Computed values

## unsupported 8-cation-layer (101) slab cleaved from ferroelectric o-ZrO2 (Pca21), Ps along c, 1 × (F⁻ adsorbed on the + face, F replacing O on the − face) per cell of area 37 Å²
r2SCAN+rVV10 results
remark: not checked against measurements; the k-mesh can miss a band edge
Eea relative to the bulk conduction-band edge (positively polarised face): 2.51 eV
electron affinity of the P− face measured from the bulk EC: 3.18 eV

## free-standing Hf0.5Zr0.5O2 slab (parent phase: monoclinic P21/c, orientation: (001), cation layers: 6), Hf and Zr planes interleaved one by one, top and bottom faces each gaining 2 O as peroxide per 27 Å² cell
HSE06 on r2SCAN+rVV10 geometries results
remark: not checked against measurements; the k-mesh can miss a band edge
electron affinity (E_vac − bulk EC), higher-E_vac face: 4.25 eV
electron affinity from the bulk CBM at the surface with the lower vacuum level: 4.22 eV

## free-standing HfO2 slab (parent phase: monoclinic P21/c, orientation: (100), cation layers: 6), 1×2 surface cell, no adsorbates
HSE06 on r2SCAN+rVV10 geometries results
remark: not checked against measurements; the k-mesh can miss a band edge
E_vac − E_CBM(bulk) averaged over both faces: 3.02 eV

## a free-standing (100) film of 9 cation layers cut from rock salt (Fm-3m) GaN, bare
r2SCAN+rVV10 results
remark: not checked against measurements; the k-mesh can miss a band edge
E_vac − E_CBM(bulk) averaged over both faces: 3.77 eV

## freestanding (001)-oriented brookite (Pbca) TiO2 film 6 cation layers thick, indexed with a = 9.2 Å, b = 5.4 Å, c = 5.1 Å, O adatoms in a peroxo configuration, 2 per 50 Å² cell on each face
one-shot HSE06 on r2SCAN+rVV10 orbitals and geometries results
remark: not checked against measurements; one-shot gaps come out too wide in this compound; the k-mesh can miss a band edge
electron affinity Eea of the termination with the higher vacuum energy: 4.13 eV
electron affinity of the surface with the lower vacuum level: 4.04 eV
calculated Eg (counting any surface states): 3.48 eV

## free-standing (01-11) film of 6 cation layers cut from hexagonal (P-3m1) La2O3, indexed on a 3.9 × 3.9 × 6.1 Å cell, 2×1 cell, with 3 × (O replaced by NH) on each face per 55 Å² cell
r2SCAN+rVV10 results
remark: not checked against measurements; sensitive to the arrangement of H; the k-mesh can miss a band edge
E_vac − E_CBM(bulk) averaged over both faces: 0.94 eV

## (110) slab in vacuum with 10 cation layers cleaved from bulk rock-salt MgO (space group Fm-3m), bare slab subjected to a biaxial strain of +2%
one-shot HSE06 on r2SCAN+rVV10 orbitals and geometries results
remark: not checked against measurements; the k-mesh can miss a band edge
E_vac − E_CBM(bulk) averaged over both faces: 0.36 eV